Computed values

When Ag1 Cu1 P2 Rb4 [C2/m] (C2/m order with 33% unlike pairs) is calculated with PET-OMat-S (machine-learned potential), the energy relative to the C2/m ordering with 100% unlike pairs is 1.891 meV atom⁻¹.
When ordered Cs₂Mg₀.₅Cd₀.₅Sn [Cm] is calculated with TM (remark: doubtful: it includes the strain energy of another functional's geometry), the energy relative to the C2/m ordering with 100% unlike pairs is 0.174 meV atom⁻¹.
When K4CdZnSn2 [C2/m] (C2/m order with 33% unlike pairs) is calculated with PET-OMAD-S (machine-learned potential), the energy relative to the C2/m ordering with 100% unlike pairs is 0.153 meV atom⁻¹.